Relaxed structures from a DFT study of Cl on C's site at the C core of the basal 30° Shockley partial in SiC (P63mc)

They can include metastable forms and reference structures, such as a clean host or a free molecule. Learned potentials proposed many of the starting structures, and made any amorphous part.

The defect in the dipole's cell (C447ClSi448, charge -1), relaxed in r2SCAN:
896
Lattice="19.1785 -20.1684 -0.681 18.2296 20.1684 0.7312 0 0 12.3107" pbc="T T T"
Si 20.824 -2.199 0.128
C 15.424 -0.334 0.06
Si 11.793 0.252 0.082
C 17.261 -17.956 0.195
Si 20.824 -17.33 0.201
C 20.902 -5.354 0.238
Si 19.11 -4.729 0.224
C 13.754 -2.863 0.245
C 19.062 -2.834 0.152
C 24.436 -2.801 0.182
Si 15.5 -2.222 0.176
Si 26.211 -2.138 0.195
C 15.547 -15.434 0.287
C 20.879 -15.439 0.253
Si 19.108 -14.807 0.262
C 19.137 -12.912 0.291
C 24.498 -12.924 0.317
Si 15.583 -12.288 0.324
Si 20.923 -12.289 0.293
C 15.593 -10.406 0.322
C 20.932 -10.397 0.302
Si 17.37 -9.772 0.3
Si 22.714 -9.763 0.324
C 17.366 -7.88 0.28
C 22.708 -7.861 0.317
Si 15.586 -7.261 0.295
Si 20.921 -7.244 0.282
C 15.571 -5.377 0.263
Si 13.79 -4.754 0.304
Si 24.476 -4.697 0.276
C 10.213 -0.49 0.257
C 13.804 -12.904 0.364
C 10.257 -10.391 0.427
C 26.288 -10.404 0.386
Si 12.037 -9.774 0.374
C 12.035 -7.896 0.353
Si 10.253 -7.287 0.417
Si 26.286 -7.214 0.392
C 10.25 -5.424 0.424
C 26.283 -5.301 0.358
Si 10.238 -2.254 0.431
Si 28.071 -9.771 0.452
C 28.068 -7.857 0.477
Si 8.483 -4.773 0.515
Si 29.895 -4.701 0.544
C 31.672 -5.352 0.598
C 8.479 -2.905 0.573
C 29.939 -2.803 0.604
C 3.21 -2.844 0.671
Si 4.991 -2.218 0.664
Si 31.751 -2.193 0.691
C 5.034 -0.325 0.76
C 31.876 -0.298 0.838
Si 8.688 0.233 0.773
Si 3.299 0.315 0.783
Si 35.412 0.321 0.843
Si 30.14 0.344 0.911
C 3.409 2.207 0.882
C 8.823 2.128 1.025
C 30.2 2.242 1.026
Si 7.043 2.787 0.961
Si 33.734 2.846 0.963
C 7.081 4.689 1.004
Si 5.299 5.339 0.972
Si 7.111 7.857 1.045
Si 28.479 2.972 1.141
Si 10.698 5.289 1.128
Si 32.014 5.375 1.07
C 10.691 7.21 1.125
C 28.489 4.828 1.162
Si 26.71 5.422 1.24
C 26.708 7.298 1.232
Si 12.473 7.85 1.206
Si 28.487 7.906 1.172
C 12.465 9.753 1.216
Si 24.927 10.402 1.23
C 24.928 12.281 1.228
Si 12.472 12.921 1.249
C 25.002 2.253 1.313
Si 12.533 2.786 1.344
C 12.505 4.69 1.25
C 23.185 4.754 1.32
Si 16.079 5.348 1.324
Si 21.406 5.374 1.34
C 16.054 7.246 1.281
C 21.386 7.266 1.308
Si 17.829 7.876 1.303
Si 23.154 7.899 1.284
C 17.819 9.766 1.292
C 23.15 9.778 1.267
Si 14.249 10.388 1.262
Si 19.597 10.4 1.293
C 14.253 12.29 1.283
C 19.603 12.293 1.303
Si 17.827 12.915 1.311
Si 23.158 12.913 1.274
C 17.85 14.804 1.344
C 23.171 14.794 1.307
Si 16.079 15.438 1.342
Si 21.408 15.433 1.343
Si 25.078 0.353 1.434
C 14.361 2.192 1.409
C 19.714 2.216 1.423
Si 17.923 2.836 1.421
Si 23.228 2.866 1.369
C 17.87 4.727 1.354
C 16.126 17.333 1.404
Si 17.916 17.964 1.423
C 23.35 -0.298 1.522
Si 19.813 0.32 1.529
C 17.988 19.859 1.504
C 12.778 -0.351 1.63
C 18.066 -0.321 1.566
Si 14.492 0.292 1.577
C 19.92 -17.958 1.726
Si 18.159 -17.328 1.743
C 16.399 -2.846 1.72
C 21.737 -2.823 1.689
Si 18.153 -2.21 1.677
Si 23.506 -2.182 1.685
C 18.209 -15.438 1.796
Si 16.442 -14.805 1.825
Si 21.786 -14.812 1.802
C 21.814 -12.913 1.83
Si 18.249 -12.289 1.835
C 18.26 -10.401 1.839
Si 20.039 -9.767 1.838
C 14.703 -7.889 1.842
C 20.033 -7.872 1.822
Si 18.25 -7.252 1.813
C 18.23 -5.365 1.774
C 23.586 -5.335 1.817
Si 16.444 -4.737 1.786
Si 21.787 -4.718 1.771
C 27.208 -2.722 1.815
Si 12.84 -2.232 1.786
C 16.468 -12.913 1.855
Si 12.923 -12.274 1.913
Si 23.605 -12.295 1.854
C 12.929 -10.399 1.905
C 23.61 -10.396 1.87
Si 14.705 -9.774 1.865
Si 25.394 -9.762 1.915
C 25.389 -7.849 1.92
Si 12.924 -7.272 1.879
Si 23.6 -7.231 1.86
C 12.917 -5.402 1.858
Si 11.14 -4.776 1.943
Si 27.192 -4.656 1.903
C 11.124 -2.93 1.935
Si 9.365 -9.77 1.976
C 9.363 -7.897 1.964
Si 7.591 -7.269 2.028
Si 28.966 -7.226 2.034
C 7.596 -5.399 2.055
C 28.976 -5.319 2.051
Si 5.837 -4.743 2.115
Si 29.051 -2.161 2.144
Si 32.58 -4.724 2.161
C 5.855 -2.859 2.177
C 32.628 -2.826 2.229
Si 2.344 -2.207 2.225
Si 7.638 -2.227 2.151
Si 34.427 -2.202 2.27
C 2.406 -0.312 2.306
C 7.673 -0.35 2.256
Si 0.657 0.319 2.324
Si 5.966 0.294 2.307
Si 27.637 0.551 2.347
C 34.512 -0.306 2.37
Si 32.757 0.329 2.404
Si 4.332 2.826 2.44
C 29.273 -0.294 2.455
C 6.097 2.187 2.459
C 32.84 2.219 2.497
C 4.383 4.72 2.493
Si 9.791 2.71 2.631
Si 31.089 2.862 2.567
C 9.793 4.646 2.632
C 31.122 4.75 2.615
Si 8.003 5.303 2.567
C 8.007 7.221 2.588
C 27.621 2.369 2.704
Si 29.368 5.42 2.694
C 29.376 7.296 2.703
Si 9.793 7.844 2.655
C 9.787 9.754 2.68
Si 11.569 10.39 2.746
Si 25.853 2.919 2.823
C 25.828 4.792 2.797
Si 13.394 5.326 2.797
Si 24.055 5.399 2.843
C 13.377 7.232 2.76
C 18.723 7.256 2.848
C 24.044 7.283 2.82
Si 15.154 7.864 2.809
Si 20.495 7.886 2.845
Si 25.818 7.906 2.777
C 15.145 9.759 2.806
C 20.487 9.772 2.83
C 25.816 9.778 2.76
Si 16.926 10.394 2.829
Si 22.263 10.405 2.811
C 11.57 12.299 2.773
C 16.931 12.291 2.844
C 22.267 12.293 2.815
Si 15.152 12.914 2.832
Si 20.496 12.917 2.843
C 11.633 2.157 2.869
C 22.363 2.23 2.926
Si 15.242 2.82 2.942
Si 20.583 2.848 2.947
C 15.195 4.714 2.863
C 20.531 4.737 2.89
Si 18.748 5.361 2.886
C 15.176 14.807 2.865
C 20.515 14.803 2.876
Si 18.748 15.437 2.892
C 26.058 -0.247 2.988
Si 22.453 0.335 3.041
C 17.048 2.207 2.969
C 18.789 17.33 2.951
C 15.417 -0.331 3.13
C 20.711 -0.312 3.084
Si 11.784 0.245 3.14
Si 17.156 0.31 3.087
C 19.059 -2.835 3.228
Si 15.491 -2.218 3.25
Si 20.821 -2.199 3.206
C 17.261 -17.956 3.272
Si 20.827 -17.331 3.277
C 20.88 -15.44 3.33
Si 19.108 -14.808 3.339
C 15.568 -5.377 3.339
C 20.901 -5.354 3.317
Si 19.11 -4.729 3.301
C 13.75 -2.864 3.323
C 24.453 -2.788 3.258
Si 26.239 -2.118 3.279
C 15.548 -15.434 3.363
C 13.805 -12.904 3.441
C 19.138 -12.913 3.369
C 24.498 -12.924 3.394
Si 15.583 -12.287 3.401
Si 20.923 -12.289 3.37
C 15.593 -10.405 3.399
C 20.932 -10.398 3.38
Si 17.369 -9.771 3.378
Si 22.714 -9.764 3.402
C 12.035 -7.893 3.429
C 17.365 -7.88 3.358
C 22.708 -7.863 3.394
Si 15.584 -7.259 3.371
Si 20.921 -7.245 3.36
C 26.285 -5.301 3.434
Si 13.785 -4.749 3.375
Si 24.482 -4.691 3.353
C 10.223 -0.482 3.438
C 10.257 -10.39 3.504
C 26.288 -10.404 3.463
Si 12.037 -9.772 3.45
Si 28.071 -9.771 3.529
Si 10.255 -7.276 3.489
Si 26.287 -7.213 3.469
C 10.252 -5.414 3.493
Si 10.244 -2.249 3.497
C 28.068 -7.857 3.555
Si 8.486 -4.766 3.588
Si 29.893 -4.702 3.626
C 31.671 -5.352 3.676
C 8.481 -2.904 3.651
C 3.213 -2.843 3.749
C 29.935 -2.805 3.694
Si 4.997 -2.215 3.736
Si 31.746 -2.188 3.776
C 5.051 -0.322 3.826
Si 8.669 0.23 3.817
C 31.856 -0.294 3.935
Si 3.313 0.314 3.856
Si 35.414 0.321 3.919
Si 30.1 0.352 4.006
C 3.413 2.206 3.958
Si 7.045 2.787 4.031
Si 33.734 2.846 4.04
Si 5.3 5.339 4.047
C 8.821 2.132 4.099
C 30.203 2.24 4.11
C 7.08 4.691 4.081
Si 32.015 5.375 4.147
Si 7.111 7.857 4.121
Si 28.474 2.929 4.228
C 28.485 4.803 4.244
Si 10.698 5.289 4.201
C 10.691 7.211 4.203
Si 28.487 7.908 4.25
C 12.505 4.688 4.328
Si 26.712 5.417 4.318
C 26.709 7.295 4.309
Si 12.473 7.85 4.282
C 12.465 9.753 4.294
C 23.15 9.778 4.344
Si 14.249 10.388 4.339
Si 24.927 10.404 4.306
C 24.929 12.284 4.304
Si 12.472 12.921 4.327
C 25.002 2.262 4.387
Si 12.531 2.782 4.406
Si 23.228 2.867 4.443
C 17.87 4.727 4.431
C 23.184 4.755 4.397
Si 16.079 5.348 4.399
Si 21.406 5.374 4.417
C 16.055 7.246 4.359
C 21.385 7.266 4.385
Si 17.829 7.876 4.38
Si 23.154 7.899 4.361
C 17.819 9.766 4.37
Si 19.597 10.4 4.371
C 14.253 12.29 4.361
C 19.603 12.293 4.38
Si 17.827 12.915 4.388
Si 23.16 12.914 4.35
C 17.85 14.804 4.421
C 23.173 14.794 4.383
Si 16.079 15.437 4.419
Si 21.41 15.435 4.42
Si 25.117 0.37 4.495
C 14.361 2.192 4.486
C 19.715 2.216 4.5
Si 17.925 2.836 4.496
C 16.127 17.333 4.48
Si 17.917 17.964 4.5
C 18.068 -0.322 4.64
C 23.369 -0.289 4.583
Si 14.493 0.291 4.645
Si 19.812 0.32 4.605
C 17.99 19.859 4.58
C 12.781 -0.354 4.713
C 19.921 -17.958 4.802
Si 18.159 -17.329 4.82
Si 21.788 -4.717 4.847
C 16.399 -2.847 4.794
C 21.74 -2.821 4.764
Si 18.153 -2.21 4.753
Si 23.51 -2.174 4.757
C 18.209 -15.439 4.873
Si 16.442 -14.805 4.903
Si 21.786 -14.812 4.878
C 16.468 -12.913 4.932
C 21.815 -12.913 4.908
Si 18.249 -12.289 4.912
Si 23.605 -12.294 4.93
C 18.26 -10.402 4.916
C 23.61 -10.396 4.948
Si 14.705 -9.773 4.942
Si 20.039 -9.768 4.915
C 14.703 -7.889 4.92
C 20.033 -7.872 4.9
Si 18.25 -7.252 4.89
Si 23.6 -7.231 4.936
C 12.917 -5.403 4.934
C 18.231 -5.366 4.852
C 23.587 -5.335 4.891
Si 16.444 -4.738 4.859
C 27.199 -2.732 4.896
Si 12.841 -2.232 4.858
Si 12.923 -12.273 4.99
C 12.929 -10.398 4.981
Si 25.395 -9.762 4.992
C 9.363 -7.897 5.037
C 25.39 -7.848 4.997
Si 12.924 -7.272 4.954
Si 11.14 -4.777 5.009
Si 27.19 -4.659 4.981
C 11.124 -2.93 5.021
Si 9.365 -9.77 5.051
Si 7.591 -7.269 5.103
Si 28.966 -7.228 5.112
C 7.596 -5.399 5.132
C 28.974 -5.323 5.13
Si 5.837 -4.744 5.189
Si 32.582 -4.725 5.238
Si 7.639 -2.229 5.215
Si 29.022 -2.149 5.223
C 5.856 -2.859 5.255
C 32.634 -2.829 5.305
Si 2.345 -2.207 5.301
Si 34.43 -2.202 5.346
C 7.676 -0.35 5.336
C 2.41 -0.312 5.38
C 34.52 -0.307 5.444
Si 0.658 0.319 5.4
Si 5.967 0.294 5.375
C 29.161 -0.263 5.516
Si 32.769 0.33 5.473
C 6.098 2.187 5.535
Si 4.332 2.826 5.515
C 32.843 2.22 5.575
Si 31.093 2.864 5.641
C 4.383 4.72 5.571
Si 8.002 5.304 5.64
Si 9.784 2.715 5.691
C 9.793 4.647 5.709
C 31.124 4.752 5.691
C 8.007 7.221 5.666
Si 9.793 7.844 5.732
C 27.592 2.373 5.777
Si 29.37 5.422 5.763
C 13.377 7.231 5.837
C 29.376 7.297 5.777
C 9.787 9.753 5.759
C 25.816 9.778 5.836
Si 11.57 10.39 5.823
C 11.629 2.158 5.943
Si 25.839 2.93 5.898
C 15.196 4.714 5.94
C 25.822 4.799 5.876
Si 13.396 5.326 5.869
Si 24.052 5.402 5.92
C 18.724 7.256 5.926
C 24.042 7.285 5.898
Si 15.155 7.864 5.886
Si 20.495 7.886 5.922
Si 25.817 7.906 5.853
C 15.145 9.759 5.884
C 20.487 9.771 5.908
Si 16.926 10.394 5.907
Si 22.263 10.405 5.888
C 11.57 12.299 5.851
C 16.931 12.291 5.922
C 22.267 12.293 5.892
Si 15.153 12.914 5.91
Si 20.496 12.917 5.92
C 15.177 14.806 5.942
C 25.951 -0.285 6.044
C 17.051 2.207 6.046
C 22.367 2.23 6.004
Si 15.248 2.821 6.011
Si 20.585 2.848 6.024
C 20.532 4.737 5.967
Si 18.749 5.361 5.963
C 20.515 14.803 5.953
Si 18.748 15.437 5.97
C 18.789 17.331 6.029
Si 22.465 0.336 6.11
Si 27.591 0.555 6.141
C 15.436 -0.337 6.195
C 20.719 -0.311 6.159
Si 11.774 0.253 6.191
Si 17.169 0.31 6.159
C 19.062 -2.835 6.305
C 24.436 -2.801 6.337
Si 15.501 -2.224 6.323
Si 20.824 -2.199 6.282
C 17.261 -17.956 6.35
Si 20.825 -17.331 6.354
C 15.547 -15.434 6.442
C 20.88 -15.44 6.407
Si 19.108 -14.808 6.417
C 19.138 -12.912 6.446
Si 20.923 -12.289 6.447
C 17.366 -7.881 6.435
Si 15.586 -7.261 6.447
Si 20.921 -7.244 6.437
C 15.572 -5.379 6.416
C 20.902 -5.354 6.393
Si 13.791 -4.757 6.445
Si 19.11 -4.729 6.378
Si 24.476 -4.697 6.431
C 13.755 -2.869 6.399
Si 26.21 -2.138 6.35
C 13.804 -12.904 6.519
C 24.498 -12.924 6.472
Si 15.583 -12.288 6.478
C 15.593 -10.406 6.476
C 20.932 -10.397 6.457
C 26.288 -10.405 6.541
Si 12.037 -9.774 6.527
Si 17.37 -9.772 6.455
Si 22.714 -9.763 6.479
C 12.035 -7.896 6.506
C 22.708 -7.861 6.472
Si 26.286 -7.214 6.547
C 26.283 -5.301 6.513
C 10.257 -10.391 6.582
Si 28.071 -9.771 6.607
C 28.068 -7.857 6.633
Si 10.253 -7.286 6.561
C 10.249 -5.423 6.563
Si 10.242 -2.256 6.564
C 10.239 -0.485 6.626
Si 8.482 -4.773 6.661
Si 29.895 -4.701 6.699
C 8.481 -2.903 6.73
C 31.672 -5.352 6.753
C 3.212 -2.843 6.827
C 29.939 -2.803 6.759
Si 4.994 -2.218 6.809
Si 31.751 -2.193 6.847
C 5.048 -0.324 6.898
Si 8.662 0.241 6.865
Si 3.307 0.314 6.93
C 31.876 -0.298 6.994
Si 35.412 0.321 6.997
C 3.411 2.205 7.034
Si 30.14 0.344 7.066
Si 7.037 2.792 7.102
Si 33.734 2.846 7.118
Si 5.297 5.341 7.124
C 8.818 2.133 7.169
C 30.2 2.242 7.181
C 7.079 4.692 7.159
Si 32.014 5.375 7.225
Si 7.111 7.857 7.197
Si 28.479 2.972 7.297
C 28.489 4.828 7.318
Si 10.698 5.288 7.274
C 10.691 7.208 7.282
Si 28.487 7.906 7.327
C 12.507 4.689 7.405
Si 26.71 5.422 7.395
C 16.055 7.246 7.437
C 26.708 7.298 7.387
Si 12.473 7.849 7.36
Si 23.154 7.899 7.439
C 12.465 9.752 7.371
C 17.819 9.766 7.448
C 23.15 9.777 7.422
Si 14.249 10.388 7.417
Si 19.597 10.4 7.448
Si 24.927 10.402 7.382
C 14.253 12.29 7.438
C 24.928 12.281 7.379
Si 12.472 12.921 7.404
Si 23.159 12.913 7.427
C 25.002 2.253 7.469
Si 12.544 2.795 7.463
Si 23.227 2.866 7.524
C 17.87 4.727 7.509
C 23.185 4.754 7.475
Si 16.08 5.348 7.477
Si 21.406 5.374 7.495
C 21.385 7.266 7.463
Si 17.829 7.876 7.458
C 19.603 12.293 7.458
Si 17.827 12.915 7.466
C 17.85 14.804 7.498
C 23.172 14.794 7.459
Si 16.079 15.437 7.497
Si 21.408 15.434 7.496
Si 25.078 0.353 7.59
C 14.368 2.189 7.56
C 19.716 2.216 7.578
Si 17.926 2.836 7.574
C 16.126 17.333 7.559
Si 17.916 17.964 7.578
C 18.071 -0.321 7.719
C 23.35 -0.298 7.678
Si 14.554 0.292 7.704
Si 19.816 0.32 7.683
C 17.989 19.859 7.657
C 21.737 -2.823 7.844
Si 18.157 -2.21 7.83
Si 23.506 -2.182 7.84
C 12.831 -0.368 7.759
C 19.92 -17.958 7.88
Si 18.159 -17.328 7.897
C 18.231 -5.366 7.929
Si 16.446 -4.739 7.938
Si 21.786 -4.718 7.926
C 16.403 -2.847 7.873
Si 12.876 -2.258 7.939
C 18.209 -15.438 7.951
Si 16.442 -14.805 7.98
Si 21.783 -14.811 7.956
C 16.468 -12.913 8.009
C 21.814 -12.912 7.985
Si 18.249 -12.289 7.99
Si 23.604 -12.293 8.007
C 18.26 -10.402 7.993
C 23.609 -10.395 8.025
Si 14.707 -9.777 8.019
Si 20.039 -9.767 7.993
C 14.707 -7.893 7.997
C 20.033 -7.872 7.977
Si 12.929 -7.285 8.031
Si 18.25 -7.253 7.967
Si 23.6 -7.231 8.015
C 12.929 -5.415 8.01
C 23.586 -5.335 7.972
C 27.208 -2.722 7.97
Si 12.923 -12.274 8.068
C 12.929 -10.398 8.06
Si 9.365 -9.771 8.13
Si 25.394 -9.762 8.07
C 9.364 -7.893 8.116
C 25.389 -7.849 8.075
Si 11.158 -4.829 8.064
Si 27.192 -4.656 8.058
C 11.144 -2.964 8.079
Si 7.587 -7.279 8.178
Si 28.966 -7.226 8.19
C 7.588 -5.407 8.203
C 28.976 -5.319 8.207
Si 5.828 -4.749 8.266
Si 32.58 -4.724 8.316
C 5.854 -2.859 8.334
Si 7.628 -2.245 8.284
Si 29.051 -2.161 8.3
C 32.628 -2.826 8.385
Si 2.343 -2.207 8.378
Si 34.427 -2.202 8.425
C 7.666 -0.343 8.416
Si 5.927 0.297 8.447
C 2.407 -0.311 8.456
C 34.512 -0.306 8.524
Si 0.656 0.319 8.476
Si 27.637 0.551 8.502
C 29.273 -0.294 8.611
Si 32.757 0.329 8.559
C 6.091 2.189 8.611
Si 4.32 2.83 8.593
C 4.381 4.722 8.648
C 32.84 2.219 8.653
Si 31.089 2.862 8.722
Si 8.001 5.306 8.716
C 8.009 7.22 8.743
Si 9.773 2.717 8.754
C 9.797 4.637 8.788
C 31.122 4.75 8.77
Si 29.368 5.42 8.849
Si 9.794 7.845 8.81
C 9.788 9.753 8.836
C 27.621 2.369 8.86
C 13.377 7.231 8.915
C 29.376 7.296 8.858
Si 25.818 7.906 8.932
C 25.816 9.78 8.914
Si 11.57 10.39 8.901
C 11.57 12.299 8.928
C 11.652 2.157 9.027
Si 25.853 2.919 8.978
C 15.196 4.714 9.018
C 20.531 4.737 9.045
C 25.828 4.792 8.952
Si 13.398 5.328 8.95
Si 18.748 5.361 9.041
Si 24.055 5.399 8.998
C 18.723 7.256 9.003
C 24.044 7.283 8.975
Si 15.156 7.865 8.964
Si 20.495 7.886 9
C 15.145 9.759 8.962
C 20.487 9.771 8.986
Si 16.926 10.394 8.984
Si 22.263 10.405 8.966
C 16.931 12.291 9
C 22.267 12.293 8.969
Si 15.152 12.914 8.987
Si 20.495 12.917 8.997
C 15.176 14.807 9.02
C 20.514 14.803 9.03
Si 18.747 15.437 9.047
C 26.058 -0.247 9.144
C 17.051 2.207 9.125
C 22.363 2.231 9.082
Si 15.249 2.823 9.095
Si 20.583 2.848 9.103
C 18.789 17.33 9.106
C 20.711 -0.311 9.241
Si 17.173 0.311 9.243
Si 22.454 0.335 9.197
C 15.435 -0.332 9.286
Si 12.158 0.375 9.255
C 17.261 -17.956 9.427
Si 20.822 -17.33 9.433
C 19.06 -2.835 9.384
C 24.452 -2.788 9.413
Si 15.511 -2.223 9.405
Si 20.822 -2.199 9.361
Si 26.238 -2.118 9.434
C 15.548 -15.434 9.519
C 20.879 -15.439 9.486
Si 19.107 -14.807 9.495
C 19.137 -12.912 9.524
C 24.497 -12.921 9.55
Si 20.922 -12.288 9.526
C 20.932 -10.397 9.535
Si 17.371 -9.773 9.533
C 17.367 -7.881 9.513
C 22.708 -7.862 9.55
Si 15.588 -7.264 9.527
Si 20.921 -7.245 9.515
C 15.573 -5.38 9.495
C 20.901 -5.354 9.472
Si 13.793 -4.764 9.532
Si 19.11 -4.729 9.457
Si 24.482 -4.691 9.508
C 13.764 -2.874 9.479
C 13.805 -12.904 9.596
Si 15.584 -12.289 9.556
C 15.594 -10.407 9.554
C 26.288 -10.405 9.618
Si 12.037 -9.775 9.606
Si 22.714 -9.763 9.557
C 12.035 -7.893 9.585
Si 10.254 -7.287 9.644
Si 26.287 -7.213 9.624
C 26.285 -5.301 9.589
Cl 10.236 -0.514 9.599
C 10.257 -10.389 9.66
Si 28.072 -9.771 9.685
C 28.068 -7.857 9.71
C 10.252 -5.404 9.651
Si 8.451 -4.817 9.744
Si 10.266 -2.698 9.659
C 31.671 -5.352 9.831
Si 29.894 -4.702 9.782
C 8.467 -2.926 9.802
C 29.935 -2.805 9.849
C 3.209 -2.844 9.904
Si 4.987 -2.217 9.892
Si 31.746 -2.188 9.931
C 5.038 -0.321 9.981
Si 3.298 0.315 10.01
Si 8.307 0.367 10.02
C 31.856 -0.294 10.09
Si 35.414 0.321 10.074
C 3.408 2.207 10.113
Si 30.1 0.352 10.161
C 8.807 2.137 10.245
Si 7.001 2.825 10.187
Si 33.734 2.846 10.195
C 7.077 4.703 10.236
Si 5.29 5.347 10.203
C 30.203 2.24 10.265
Si 32.015 5.375 10.302
Si 7.112 7.857 10.277
Si 28.474 2.929 10.384
C 28.485 4.804 10.399
Si 10.697 5.29 10.36
C 10.69 7.209 10.359
Si 12.473 7.85 10.438
Si 28.486 7.908 10.405
C 12.465 9.752 10.449
C 25.002 2.262 10.543
C 12.506 4.696 10.484
Si 26.712 5.417 10.473
C 16.055 7.246 10.514
C 21.385 7.266 10.541
C 26.709 7.296 10.464
Si 17.829 7.876 10.536
Si 23.154 7.899 10.516
C 17.819 9.766 10.525
C 23.15 9.778 10.499
Si 14.249 10.388 10.495
Si 19.597 10.4 10.526
Si 24.926 10.402 10.462
C 14.253 12.29 10.516
C 19.603 12.293 10.536
C 24.928 12.282 10.459
Si 12.472 12.921 10.482
Si 17.827 12.915 10.544
Si 23.158 12.912 10.505
C 23.171 14.794 10.538
C 14.363 2.19 10.641
Si 12.543 2.812 10.596
Si 23.228 2.867 10.599
C 17.87 4.727 10.587
C 23.184 4.755 10.552
Si 16.079 5.348 10.557
Si 21.406 5.374 10.572
C 17.85 14.804 10.576
Si 16.079 15.437 10.574
Si 21.406 15.433 10.575
C 16.127 17.333 10.636
C 23.369 -0.289 10.738
Si 25.117 0.37 10.651
C 19.715 2.216 10.657
Si 17.925 2.837 10.654
Si 17.916 17.964 10.655
C 17.99 19.859 10.734
C 18.069 -0.321 10.802
Si 14.539 0.292 10.819
Si 19.814 0.32 10.764
C 21.74 -2.82 10.92
Si 18.157 -2.21 10.911
Si 23.51 -2.174 10.913
C 12.799 -0.351 10.863
C 19.919 -17.957 10.959
Si 18.158 -17.328 10.976
C 18.208 -15.438 11.029
Si 21.783 -14.81 11.035
Si 18.25 -7.253 11.046
C 18.231 -5.366 11.008
C 23.586 -5.335 11.047
Si 16.446 -4.739 11.019
Si 21.788 -4.717 11.003
C 16.402 -2.846 10.954
Si 12.872 -2.253 11.013
Si 16.441 -14.805 11.058
C 16.468 -12.913 11.088
C 21.814 -12.912 11.063
Si 12.923 -12.274 11.145
Si 18.249 -12.289 11.068
Si 23.604 -12.293 11.088
C 12.929 -10.398 11.137
C 18.26 -10.402 11.072
C 23.609 -10.395 11.103
Si 14.708 -9.777 11.098
Si 20.039 -9.768 11.071
Si 25.395 -9.762 11.148
C 14.707 -7.894 11.075
C 20.033 -7.872 11.056
Si 12.93 -7.286 11.114
Si 23.6 -7.231 11.091
C 12.93 -5.417 11.094
Si 27.19 -4.659 11.136
C 27.199 -2.732 11.051
Si 9.366 -9.771 11.208
C 9.364 -7.894 11.195
C 25.39 -7.848 11.153
Si 11.16 -4.832 11.202
C 11.154 -2.97 11.195
Si 7.587 -7.278 11.263
Si 28.966 -7.228 11.268
C 7.588 -5.406 11.294
C 28.974 -5.323 11.285
Si 5.827 -4.749 11.349
Si 32.582 -4.725 11.393
C 5.852 -2.862 11.407
Si 7.625 -2.247 11.393
Si 29.022 -2.149 11.378
C 32.634 -2.829 11.46
Si 2.342 -2.207 11.458
Si 34.43 -2.202 11.501
C 7.631 -0.356 11.522
C 2.405 -0.311 11.537
C 34.52 -0.307 11.599
Si 0.654 0.319 11.556
Si 5.909 0.3 11.557
Si 32.769 0.331 11.628
C 29.161 -0.263 11.671
C 6.089 2.19 11.693
C 32.844 2.221 11.73
Si 4.32 2.832 11.675
C 4.381 4.723 11.726
Si 31.093 2.864 11.796
C 31.124 4.752 11.847
Si 8.002 5.307 11.804
C 8.007 7.221 11.822
C 27.592 2.373 11.933
Si 9.793 2.715 11.88
C 9.791 4.642 11.863
Si 29.37 5.422 11.918
C 29.376 7.297 11.932
Si 9.793 7.845 11.889
C 9.787 9.754 11.913
C 25.822 4.799 12.031
Si 13.397 5.33 12.035
C 13.377 7.233 11.993
Si 15.155 7.865 12.042
Si 25.818 7.906 12.009
C 15.145 9.759 12.039
C 25.816 9.779 11.992
Si 11.57 10.39 11.979
Si 22.263 10.405 12.044
C 11.57 12.299 12.006
C 22.268 12.293 12.048
C 11.634 2.159 12.104
Si 25.839 2.93 12.053
C 15.195 4.714 12.096
C 20.532 4.737 12.123
Si 18.749 5.361 12.119
Si 24.052 5.402 12.076
C 18.723 7.256 12.081
C 24.042 7.285 12.053
Si 20.495 7.886 12.078
C 20.487 9.771 12.063
Si 16.926 10.394 12.062
C 16.932 12.291 12.077
Si 15.153 12.914 12.065
Si 20.495 12.917 12.076
C 15.177 14.806 12.097
C 20.514 14.802 12.109
Si 18.747 15.437 12.125
C 25.951 -0.285 12.2
C 17.048 2.207 12.203
C 22.367 2.231 12.159
Si 15.246 2.822 12.181
Si 20.584 2.848 12.181
C 18.788 17.33 12.184
C 20.719 -0.311 12.317
Si 17.164 0.31 12.324
Si 22.465 0.336 12.266
Si 27.591 0.555 12.296
